DFT results

With ωB97X-D3(BJ), we obtain for the transition state of the gas-phase abstraction SiH2Cl2 + NH2 → SiHCl2 + NH3 (doublet path) a Si-H distance (breaking bond) of 1.59 Å, a Si-H Mayer bond order (breaking bond) of 0.72, a N-H distance (forming bond) of 1.47 Å and a N-H Mayer bond order (forming bond) of 0.29.
With r2SCAN on HSE06 geometries, we obtain for an O vacancy in cubic yttrium sesquioxide (Ia3̄) (charge +1, spin 1/2, about C1 symmetry, nucleus: Y with 5 O at 2.16 to 2.29 Å, 3.71 Å from the atom with the most spin) (remark: hardly checked against measurements for such a metal; the orbital term is left out, and may be large; the isotropic part lacks core polarization) an isotropic ⁸⁹Y hyperfine coupling a of -22.7 MHz and an axial ⁸⁹Y hyperfine coupling b (A∥ = a + 2b) of -4.70 MHz.
With DFT (r2SCAN), we obtain for indium monophosphide (F4̄3m) (under uniaxial tension along [211], all other stress components relaxed) a transverse strain (along [01-1], at 15% tensile strain) of -3.4 %, a transverse strain (along [01-1], at 17.5% tensile strain) of -3.6 %, a transverse strain (along [01-1], at 20% tensile strain) of -3.7 %, a transverse strain (along [01-1], at 21.2% tensile strain) of -3.7 % and a transverse strain (along [01-1], at 22.5% tensile strain) of -3.4 %.
With TASK, we obtain for orthorhombic PtSi (Pnma) (remark: not checked against measurements; the lattice has imaginary phonons at 295 K in one or more functionals) a ballistic conductance per area (across the (111) plane) of 0.461 ×10¹⁵ S/m² and a ballistic conductance per area (mean over all planes) of 0.457 ×10¹⁵ S/m².
With r2SCAN+rVV10, we obtain for the etch step (*Si)2SiCl2 + Cl(g) → (*Si)SiCl3 + *Si• (Cl• breaking the Si-Si back bond; once the site has reacted with 1 HCl) on Si(100) 2×1 with both atoms of every dimer bearing one H (surface area of 1.18 nm² per cell) (remark: this method missed its lab check on barriers; no saddle was found; semilocal DFT tends to lower or remove radicals' barriers; the barrier from the intact adsorbed state is unknown; the path was followed in a higher electronic state) an activation barrier (from the start of the path) of 0.00 eV.
Calculations on dissociative electron ionisation of an isolated RuHF₂ molecule into RuHF⁺, atomic fluorine and 2 outgoing electrons with B2GP-PLYP-D3(BJ)//ωB97X-D3(BJ) (remark: not checked against measurements) yield a thermochemical threshold energy at 0 K of 13.72 eV.
With r2SCAN ΔSCF on r2SCAN+rVV10 geometries, we obtain for an O atom (in CH3O3S; bonded to S; accepting an H bond from O) of the adsorbed product of the step OH* + MeSO3H → O3SMe* + H2O on monoclinic HfO₂(1̄11) hydroxylated to 2.3 bridged and 2.3 terminal OH groups/nm² (adsorbate coverage of 0.76 per nm²) (remark: not checked against measurements; the product may have lower forms) a core-level O 1s binding-energy shift (relative to O bonded to S in gaseous MeSO3H) of -1.09 eV, an initial-state part of the O 1s shift (relative to O bonded to S in gaseous MeSO3H) of 0.37 eV and a final-state (screening) part of the O 1s shift (relative to O bonded to S in gaseous MeSO3H) of -1.46 eV.
Calculations on a free-standing (101) film of 8 cation layers cut from polar orthorhombic (Pca21) Hf0.5Zr0.5O2 (polar axis c, Hf and Zr in alternate planes, with 1 H2O taken up on each face per 37 Å² cell) with r2SCAN+rVV10 (remark: not checked against measurements; includes the effect of the field from its faces' net charge; it may have no barrier to the lower form; only metastable) yield an excess stress per face along the cell's 5.04 Å edge (positive if tensile) of -2.87 N/m, an excess stress per face perpendicular to the cell's 5.04 Å edge (positive if tensile) of 1.27 N/m and a magnitude of the shear excess stress per face along the cell's 5.04 Å edge of 0.50 N/m.
Calculations on elemental tantalum (Im3̄m) (under uniaxial tension along [211], all other stress components relaxed) with DFT (r2SCAN) (remark: this method missed its lab check) yield a ratio of the ideal strength to the Young's modulus of 0.084.
With harmonic transition-state theory on rev-vdW-DF2, we obtain for the elementary step *Al(N(CH₃)₂) → *Al + *N(CH₃)₂ on the Al termination of Al₃Ti(110) (remark: this method missed its lab check on barriers) a log10 of the forward rate constant in s⁻¹ (200 °C) of 6.7, a log10 of the forward rate constant in s⁻¹ (300 °C) of 7.9, a log10 of the forward rate constant in s⁻¹ (400 °C) of 8.8 and a log10 of the backward rate constant in s⁻¹ (300 °C, per site at unit coverages) of 6.4.
With HSE06 on r2SCAN geometries, we obtain for an O atom (bonded to 3 Ga; 2.76 Å from the defect) at interstitial H (charge -1; as a hydroxyl; nearest metals Ga at 2.5 Å, In at 2.5 Å, Ga at 2.5 Å, Ga at 2.8 Å and In at 2.9 Å) in amorphous In-Ga-O with In:Ga = 1:5 (remark: such values missed their lab check; a learned potential made the glass; metals trap two of the electrons, and in HSE06 such forms are almost never as stable as charge +1) a quadrupole coupling C_Q of ¹⁷O of 5.79 MHz.
With hybrid DFT (HSE06), we obtain for H_i near the a-Al₂O₃/a-SiO₂ interface (on the a-Al₂O₃ side, 2.1 Å from interface 1, bonds: 1 O at charge +1, 2 Al at charge -1) (remark: one site in one model; its depth differs with its charge; this method missed its lab check; includes rebonding) a mass-weighted displacement ΔQ between the charge states (+1/-1) of 8.5 amu^½ Å.
With LAK ΔSCF on r2SCAN geometries, we obtain for an O atom (neighbours Ga at 1.89 Å (which has 4 O), Zn at 1.97 Å (5 O), Zn at 2.06 Å (4 O), In at 2.63 Å (6 O); 2.02 Å from the defect) at an O vacancy (charge +2; the missing O was bonded to 2 In and 2 Zn; nearest metals Zn at 2.0 Å, In at 2.4 Å, In at 2.4 Å, Zn at 3.0 Å and Ga at 3.4 Å) in amorphous In-Ga-Zn oxide (In:Ga:Zn = 1:1:2) (remark: not checked against measurements; a learned potential made the glass; includes a lasting rearrangement of the glass; without the cell's charged background, about 0.2 eV higher per unit of positive charge) a core-level O 1s binding-energy shift (relative to its element's mean in the defect-free film) of 0.20 eV.
Calculations on the gas-phase reaction Hf(NMe2)4(PH3) → Hf(NMe2)4 + PH3 with CCSD(T)//PBE0-D3(BJ) (remark: not checked against measurements) yield a bond dissociation enthalpy at 298 K of 15.9 kJ/mol.
With HSE06 on r2SCAN geometries, we obtain for an O atom (bonded to 3 Ga; to 3 Ga and 1 Zn without the defect; 3.17 Å from the defect) at interstitial H (charge -1; as H on metal; nearest metals Zn at 1.7 Å, Zn at 1.8 Å, Zn at 1.9 Å, Ga at 3.1 Å and Ga at 3.5 Å) in amorphous Ga-Zn-O with Ga:Zn = 2:1 (remark: such values missed their lab check; a learned potential made the glass; usually not the lowest form at this charge; includes a lasting rearrangement of the glass; the sign means little, as η is near 1) a quadrupole coupling C_Q of ¹⁷O of -4.40 MHz.
Calculations on Li₂Tl (Cmcm) (r²SCAN geometry, a < c < b setting) with r2SCAN + Boltzmann transport with a constant mean free path (remark: not checked against measurements) yield a transverse orbital magnetoresistance Δρ/ρ (averaged over three axes, with field times mean free path at 100 T nm) of 1.6 %, a transverse orbital magnetoresistance Δρ/ρ (averaged over three axes, with field times mean free path at 1000 T nm) of 37 %, a longitudinal orbital magnetoresistance Δρ/ρ (averaged over three axes, with field times mean free path at 100 T nm) of 0.49 % and a longitudinal orbital magnetoresistance Δρ/ρ (averaged over three axes, with field times mean free path at 1000 T nm) of 14 %.
Calculations on F on O's site in amorphous In-Ga-Zn oxide (In:Ga:Zn = 1:1:4) (at an O site originally bonded to Ga at 1.84 Å, Ga at 1.88 Å, Zn at 2.02 Å, Zn at 2.25 Å) with DD-PBE0 (remark: a learned potential made the glass; not checked against measurements; one site in one model; includes a lasting rearrangement of the glass) yield a reaction energy of filling the O vacancy (negative if favourable) (from ½F2, charge 0 when empty and +1 when filled, Fermi level at the conduction band minimum) of -4.09 eV and a reaction energy of filling the O vacancy (negative if favourable) (from ½F2, charge +2 when empty and +1 when filled, Fermi level at the conduction band minimum) of -5.10 eV.
With DFT (r2SCAN), we obtain for a self-trapped-hole peroxide center with net charge +2 in amorphous Ga-Zn mixed oxide ([Ga]:[Zn] = 1:2) (localized within a few Å of an O site at the valence band maximum, originally coordinated by three Zn at 1.81, 1.89 and 1.89 Å) (remark: a learned potential made the glass; not checked against measurements, and a related check on crystals missed; one site in one model; the holes would rather be in the valence band) a transition level below conduction band (+2/0) of 1.77 eV and a transition level above valence band (+2/0) of -0.23 eV.
Calculations on loss of Cl⁺ from gas-phase TiFCl⁺ leaving neutral TiF with ωB97M-V//ωB97X-D3(BJ) (remark: not checked against measurements) yield a dissociation energy at 0 K of 9.98 eV.
Calculations on the reaction Al* + 3 F* + 2 SiBr4(g) → Al vacancy + AlFBr2(g) + 2 SiFBr3(g) at a top Al atom (originally bonded to 4 F and 2 O) on AlOF in the amorphous phase (restructured surface, 1.39 nm² supercell) with ωB97M-V//r2SCAN+rVV10 (remark: r2SCAN+rVV10 missed its lab check on which materials etch; one site of one small amorphous model) yield an overall reaction energy per atom removed of 4.76 eV.
Calculations on an O atom (bonded to 3 In and 1 Zn; 3.55 Å from the defect) at interstitial H (charge -1; as a hydroxyl; nearest metals In at 2.4 Å, In at 2.5 Å, Ga at 2.9 Å, Ga at 2.9 Å and In at 3.1 Å) in amorphous oxide with a metal composition of In:Ga:Zn = 4:2:3 with LAK on r2SCAN geometries (remark: such values missed their lab check; a learned potential made the glass; it may ionize in a larger cell; metals trap two of the electrons, and in HSE06 such forms are almost never as stable as charge +1; includes a lasting rearrangement of the glass) yield a quadrupole coupling C_Q of ¹⁷O of -2.46 MHz.
Calculations on the Ga–O complex (Ga_Zn–Oᵢ) in indium gallium zinc oxide (P2/m) (Ga and Zn ordered in rows, charge 0, spin 1/2, about C1 symmetry, nucleus: Ga with 5 O at 1.82 to 2.25 Å, 4.21 Å from the atom with the most spin) with r2SCAN on HSE06 geometries (remark: this charge is never the stable one) yield a quadrupole coupling eQVzz/h of ⁶⁹Ga of 18.8 MHz and a net spin on the atom (in its Voronoi cell) of 0.004 electrons.
With PBE0-D3(BJ)//ωB97X-D3(BJ), we obtain for gaseous AlCl3(PMe3) (name: trichloro(trimethylphosphine)aluminium) (remark: not checked against measurements; the ion is at best metastable; a dipole-bound anion wouldn't show in this basis) an adiabatic electron affinity (the anion is in loosely held pieces) of 0.04 eV.
With HISS, we obtain for interstitial H in amorphous In-Sn-Zn oxide (In:Sn:Zn = 3:1:2) (145-atom sample no. 1, Fermi level at the conduction band minimum, against ½H2) (remark: a learned potential made the glass; not checked against measurements; includes a lasting rearrangement of the glass) a formation energy at the most stable site (charge -1, as a hydroxyl beside two trapped electrons) of -0.34 eV.
With B2GP-PLYP-D3(BJ)//ωB97X-D3(BJ), we obtain for the dissociative attachment process e + HfF₂Cl → F + HfFCl⁻ in the gas phase (remark: not checked against measurements) a thermochemical threshold energy at 0 K of 5.64 eV.
With PBEsol on HSE06 geometries, we obtain for interstitial H (charge +1; 7.3 Å into the Si from the interface; nearest its centre are H at 0.0 Å, Si at 1.6 Å and Si at 1.6 Å) in a stack of SiO₂/Si(001) (model 2) (remark: atoms' shifts narrowly missed their lab check; one small model of the interface) an initial-state Si 2p binding-energy shift caused by the defect (mean over 2 atoms 1.6 Å from the defect's centre) of 0.94 eV, an initial-state Si 2p binding-energy shift caused by the defect (one atom 2.9 Å from the defect's centre) of 0.37 eV, an initial-state Si 2p binding-energy shift caused by the defect (mean over 2 atoms 3.0 Å from the defect's centre) of 0.36 eV, an initial-state Si 2p binding-energy shift caused by the defect (one atom 3.1 Å from the defect's centre) of 0.39 eV, an initial-state Si 2p binding-energy shift caused by the defect (one atom 3.2 Å from the defect's centre) of 0.41 eV and an initial-state Si 2p binding-energy shift caused by the defect (one atom 3.3 Å from the defect's centre) of 0.38 eV.
Calculations on the dissociation step [Co(C₆H₅O₂)(H₂O)₄]⁺ = [Co(C₆H₄O₂)(H₂O)₄] + H⁺ (aqueous) (ligand, in any protonation state: catecholate) with LC-ωPBE-D3(BJ)/SMD//B3LYP-D4 with no outer waters and a literature proton hydration energy (remark: the same calculation in ωB97M-V/SMD missed its lab check; the method's mean absolute error on like measurements is 4.1 log units) yield a pKa at 25 °C of 8.9.
With a collision-limit estimate on ωB97M(2)//PBE0-D3(BJ) with Lindemann falloff, we obtain for the gas-phase reaction SiBr3CH3 → SiBr3 + CH3 (remark: not checked against measurements) a log10 of an upper bound on the rate constant in s⁻¹ (300 °C, in 100 Pa of N2) of -16.4.
Calculations on the gas-phase reaction TaF3 → TaF2 + F with r2SCAN-D4//PBE0-D3(BJ) (remark: a ground state's spin is unsure) yield a reaction enthalpy at 298 K of 618.6 kJ/mol.
With rev-vdW-DF2, we obtain for CHC(C)C(CH3)CO adsorbed on Ru(10-15) a net Bader charge on the adsorbate of -1.25 e, a work function change on adsorption (one adsorbate per 1.35 nm²) of -0.15 eV and a highest harmonic wavenumber of the adsorbate of 3030 cm-1.
With B2GP-PLYP-D3(BJ)//ωB97X-D3(BJ), we obtain for gaseous GeMe3(OSiMe3) (name: trimethyl(trimethylsiloxy)germane) (remark: not checked against measurements) a vertical ionization energy of 9.59 eV and an adiabatic ionization energy of 8.77 eV.
Calculations on [Co(C₃H₃NS)(H₂O)₅]2+ in water (octahedral, quartet, ligand bound by 1 ring N; ligand, in any protonation state: thiazole) with B3LYP-D4/C-PCM with 12 explicit outer waters yield a mean bond length from Co to the ligand's ring N of 2.136 Å, a mean bond length from Co to water of 2.140 Å, a number of hydrogen bonds donated to the outer waters of 9 and a number of hydrogen bonds accepted from the outer waters of 2.